Ga vacancy with added 2 H near the interface of Si3N4 on the polar faces of Al0.25Ga0.75N, 3.2 Å into the Al0.25Ga0.75N from interface 1, the metal face, (0001), of Al0.25Ga0.75N against Si3N4; DFT-HSE06 (remark: one site in one model; the defect moves or rebonds away from this site; not checked against measurements); binding energy (positive if bound) relative to 2 separate atoms of interstitial H 5.8 Å into the Al0.25Ga0.75N (Fermi level at the VBM of Al0.25Ga0.75N) -0.71 eV